Computed values

## TS2 for Si–N bond cleavage in Si(NH₂)(OH)₂–NH₂ (silicon nitride cluster model) by HF₂⁻ in water, 3 further explicit waters, etchant at 1 mol/L, associative path; at this point: Si-N breaks
B3LYP-D4/C-PCM results
Si-N bond distance (bond to the leaving group): 2.741 Å
absolute value of the imaginary frequency: 87 cm^-1

## surface reaction CH₂CH_ads → CH₂_ads + CH_ads on NbSi₂(10-12), Si termination
rev-vdW-DF2 results
remark: the barrier may be far too high, as the path may not begin at the reactant's lowest pose
r‡(C–C), breaking bond: 2.01 Å
rigid-slab imaginary frequency at the first-order saddle point, given as a positive number: 341 cm^-1
net atomic Bader charges summed over the adsorbate in the transition state: -1.87 e
zero-point energy correction to the forward activation energy: -0.08 eV

## gas-phase dissociative ionization e⁻ + Ru(allyl)(CO)3 → Ru(allyl)(CO)2⁺ + CO + 2 e⁻
PBE0-D3(BJ)//ωB97X-D3(BJ) results
remark: not checked against measurements
0 K thermochemical threshold energy: 8.54 eV

## gas-phase dissociative ionization e⁻ + AlMe3(NH3) → AlMe2(NH3) + CH3⁺ + 2 e⁻
ωB97M-V//ωB97X-D3(BJ) results
remark: not checked against measurements
0 K thermochemical threshold energy: 13.53 eV

## electron-attachment-induced H₂O loss from gas-phase GaH(OH₂) giving GaH⁻
r2SCAN-D4//ωB97X-D3(BJ) results
remark: not checked against measurements
0 K thermochemical threshold energy: 0.00 eV

## a 6-layer stack of H-MoTe2 in AbA BcB CaC AbA BcB CaC stacking, sites lettered from the bottom, anions in capitals
rev-vdW-DF2 results
remark: not checked against measurements
lattice constant (fixed at the monolayer value): 3.523 Å
E_b per interface: 22.86 meV/Å²
electrostatic potential step Δφ across the slab (vacuum above minus below): -292.7 mV
P_2D (out of plane, positive upward): -2.592 pC/m

## InGaZnO₄ (indium gallium zinc oxide) [P2/m, monoclinic], pair made of F in an interstitial position and Al at the Zn position, ordered cations, ground-state configuration in each charge state
HSE06 results
remark: not checked against measurements
algebraically smallest eigenvalue of P_ij, the elastic dipole tensor, in the 0 charge state (positive if the crystal expands): -0.2 eV
P_2 (q = 0), elastic dipole tensor eigenvalue with P_1 ≤ P_2 ≤ P_3 (positive for expansion): 10.0 eV
maximum eigenvalue of the elastic dipole tensor P_ij for q = 0 (positive = expansive): 11.2 eV

## WO2Cl2 adsorbed on W(110)
rev-vdW-DF2 results
remark: a pose with a barely broken bond is lower; some starts fell apart, so it may be short-lived
ΔZPVE on adsorption: 0 eV
net Bader charge of the adsorbate: -1.71 e
ΔΦ upon adsorption (1 adsorbate per 1.14 nm²): -0.05 eV
highest-frequency harmonic mode of the adsorbate: 676 cm^-1

## F–Cu pair (neutral atoms, isolated), most stable electronic state found within the spin-unrestricted approach
scalar-relativistic r2SCAN results
excess of α over β electrons at an interatomic distance of 0.45 Å: 0.00
excess of α over β electrons at an interatomic distance of 0.5 Å: 0.00
excess of α over β electrons at an interatomic distance of 0.6 Å: 0.00
excess of α over β electrons at an interatomic distance of 0.7 Å: 0.00
excess of α over β electrons at an interatomic distance of 0.8 Å: 0.00
excess of α over β electrons at an interatomic distance of 0.9 Å: 0.00

## non-crystalline In–Ga–Zn oxide with [In]:[Ga]:[Zn] = 2:1:2, O atom (bonded to 2 In, 1 Ga and 1 Zn; 3.92 Å from the defect) at interstitial H (charge -1; as a hydroxyl; nearest metals Zn at 2.3 Å, In at 2.5 Å, Zn at 2.5 Å, In at 2.6 Å and Ga at 2.7 Å)
r2SCAN results
remark: not checked against measurements; a learned potential made the glass; it may ionize in a larger cell; metals trap two of the electrons, and in HSE06 such forms are almost never as stable as charge +1; includes a lasting rearrangement of the glass; without the cell's charged background, about 0.2 eV higher per unit of positive charge; with the core hole its sign may differ
O 1s BE shift (initial state only) vs. mean O BE of the defect-free film: -0.18 eV
initial-state O 1s core-level binding energy shift relative to the same atom in the defect-free structure: -0.11 eV

## a-In-Zn-O (cation ratio In:Zn = 1:3), Zn atom (neighbours O at 1.94, 1.94 and 1.98 Å; nearest metal Zn at 2.93 Å; 1.85 Å from the defect) with the most spin in its sphere at an O vacancy (charge +1; the missing O was bonded to 1 In and 3 Zn; nearest metals Zn at 1.9 Å, Zn at 2.0 Å, Zn at 2.4 Å, In at 2.6 Å and Zn at 3.1 Å)
r2SCAN results
remark: a learned potential made the glass; it may ionize in a larger cell; this form is never the stable one in HSE06
site-projected s spin magnetisation (PAW sphere): 0.035 electrons
α minus β p-electron population in the atom's PAW sphere: 0.031 electrons
l = 2 spin population in the atom's PAW augmentation sphere: 0.004 electrons

## amorphous In-Ga-Zn oxide (In:Ga:Zn = 1:1:4), O atom (neighbours Zn at 1.98 Å (which has 3 O), Zn at 1.98 Å (4 O), In at 2.09 Å (5 O), In at 2.18 Å (6 O); 2.69 Å from the defect) at an O vacancy holding two H (charge 0; as two H on metals; the missing O was bonded to 1 In and 3 Zn; nearest metals Zn at 1.9 Å, Zn at 2.1 Å, Zn at 2.3 Å, In at 2.6 Å and Zn at 3.1 Å)
HSE06 ΔSCF on r2SCAN geometries results
remark: not checked against measurements; a learned potential made the glass
core-electron binding energy shift ΔCEBE of O 1s from the O mean in the defect-free film: 0.47 eV